compound  space group  case  theory  result
triclinic SiCO4  P1  -  GGA-PBEsol  a-axis length 4.418 angstrom; b lattice parameter 6.116 angstrom; lattice parameter c 6.178 angstrom
α-HgI2  P42/nmc  sheet, 2 layers  PBE+D3(BJ)  hole effective mass (harmonic mean over directions) 0.740 m_e